{"compound": "In0.25Ga0.75As-on-GaAs(001) heterointerface", "method": "r2SCAN", "VBM of In0.25Ga0.75As relative to GaAs [eV]": 0.11, "CBM of In0.25Ga0.75As relative to GaAs [eV]": -0.23}
{"compound": "chalcopyrite CaGeN2(001)/cubic MgAl2O4(100) stack", "method": "r2SCAN+rVV10 with HSE06 band edges", "VBM of CaGeN2 relative to MgAl2O4 [eV]": 2.06, "CBM of CaGeN2 relative to MgAl2O4 [eV]": -1.20}
{"compound": "amorphous Y0.8Al0.2O1.5 on GaAs", "method": "r2SCAN", "remark": "a learned potential made the glass; this method failed its lab check", "gate dielectric density [g/cm³]": 4.629, "high-frequency dielectric constant of the insulator": 3.567}
{"compound": "Pmn21 Cu2MgSiSe4(010) on P-3m1 CaZn2As2(10-11)", "method": "r2SCAN+rVV10", "work of separation [J/m2]": 0.42, "minimum interfacial distance [Å]": 2.31, "interfacial dipole shift [eV]": 0.34}
{"compound": "rhombohedral CaCN2(01-12) grown on tetragonal Cu2ZnGeSe4(001)", "method": "r2SCAN+rVV10", "work of separation [J/m2]": 0.58, "minimum interfacial distance [Å]": 2.05, "interfacial dipole shift [eV]": -1.18}
{"compound": "WB2/In2AsP(001) metal-semiconductor junction", "method": "r2SCAN with HSE06 band edges", "remark": "this method failed its lab check", "n-type Schottky barrier height [eV]": -0.25, "p-type Schottky barrier height [eV]": 1.00}
{"compound": "NbSn2/AlGaN2(10-10) metal-semiconductor junction", "method": "r2SCAN", "interface energy [J/m2]": 1.73}
{"compound": "cubic PbSe(110)/tetragonal Ba3SiO5(112) stack", "method": "r2SCAN+rVV10 with HSE06 band edges", "VBM of PbSe relative to Ba3SiO5 [eV]": 0.19}
{"compound": "In(101) bonded to BaO-ended BaTiO3(001)", "method": "r2SCAN+rVV10 with HSE06 band edges", "n-type Schottky barrier height [eV]": 0.85}
{"compound": "PbSnO3/Sr0.5Ca0.5Hf0.75Sn0.25O3 interface on a (001) SrSnO3 substrate", "method": "a dielectric-dependent hybrid + spin-orbit coupling", "remark": "this method failed a lab check: barrier for electrons", "CBM of Sr0.5Ca0.5Hf0.75Sn0.25O3 relative to PbSnO3 [eV]": 2.480}
{"compound": "ScIr on 6H-SiC(000-1)", "method": "r2SCAN", "interface energy [J/m2]": 1.70}
{"compound": "ZrGa on InAlAs2(001)", "method": "r2SCAN with HSE06 band edges", "remark": "this method failed its lab check", "n-type Schottky barrier height [eV]": 0.33, "p-type Schottky barrier height [eV]": 1.03}
{"compound": "cubic TiW(100) [bcc (100)] grown on cubic CoSi(100)", "method": "r2SCAN+rVV10", "work of separation [J/m2]": 4.73, "minimum interfacial distance [Å]": 2.45, "ΔΦ (TiW relative to CoSi) [eV]": -0.59}
{"compound": "fluorite-type PtIn2(110)/cubic GaSb(110) contact", "method": "r2SCAN+rVV10 with HSE06 band edges", "remark": "this method failed a lab check: a barrier's change between two metals on one substrate", "n-type Schottky barrier height [eV]": 0.45, "p-type Schottky barrier height [eV]": 0.17}
{"compound": "VP4/Si(111) metal-semiconductor junction", "method": "r2SCAN", "interface energy [J/m2]": 1.12}
{"compound": "t-ZrO2(001) grown on cubic Ca3BiN(100)", "method": "r2SCAN+rVV10", "work of separation [J/m2]": 1.65, "minimum interfacial distance [Å]": 2.01, "interfacial dipole shift [eV]": 2.01}
{"compound": "hexagonal C(0001) grown on high-temperature BaGeO3(001)", "method": "r2SCAN+rVV10", "minimum interfacial distance [Å]": 2.99, "interfacial dipole shift [eV]": -0.16}
{"compound": "tetragonal WSi2(001)/C-type Lu2O3(100) contact", "method": "r2SCAN+rVV10 with HSE06 band edges", "remark": "this method failed a lab check: a barrier's change between two metals on one substrate", "n-type Schottky barrier height [eV]": 2.12, "p-type Schottky barrier height [eV]": 3.60}
{"compound": "β-Mn-type Mo3Al2C(100) grown on hexagonal TaB2(10-12)", "method": "r2SCAN+rVV10", "work of separation [J/m2]": 4.49, "minimum interfacial distance [Å]": 1.64, "ΔΦ (Mo3Al2C relative to TaB2) [eV]": 0.17}
{"compound": "Pd(111) bonded to corundum-structured In2O3(11−20)", "method": "r2SCAN+rVV10", "remark": "this method failed a lab check: a work of adhesion's change between two substrates", "work of separation [J/m2]": 1.59, "min(W_sep, 2γ_metal) [J/m2]": 1.59, "contact angle (CA) [degrees]": 99}
{"compound": "orthorhombic Ru5Si3(110) grown on orthorhombic MoO3(100)", "method": "r2SCAN+rVV10", "remark": "this method failed a lab check: work of separation", "work of separation [J/m2]": 1.58}
{"compound": "P42/mnm IrO2(100) on F-43m BeSe(110)", "method": "r2SCAN+rVV10 with HSE06 band edges", "remark": "this method failed a lab check: a barrier's change between two metals on one substrate", "n-type Schottky barrier height [eV]": 2.28, "p-type Schottky barrier height [eV]": 1.06}
{"compound": "TaN(10-10) [P-62m] grown on hexagonal Hf3Al3C5(0001)", "method": "r2SCAN+rVV10", "work of separation [J/m2]": 3.91, "minimum interfacial distance [Å]": 1.86, "ΔΦ (TaN relative to Hf3Al3C5) [eV]": 1.46}
{"compound": "InAlP (In content 81.25%)/In0.75Al0.125Ga0.125As0.875P0.125 interface on a (001) InP substrate", "method": "HSE06 + spin-orbit coupling", "CBM of In0.75Al0.125Ga0.125As0.875P0.125 relative to In0.8125Al0.1875P [eV]": -0.467, "VBM of In0.8125Al0.1875P relative to In0.75Al0.125Ga0.125As0.875P0.125 [eV]": -0.435, "calculated bandgap of In0.8125Al0.1875P [eV]": 1.676, "calculated bandgap of In0.75Al0.125Ga0.125As0.875P0.125 [eV]": 0.774}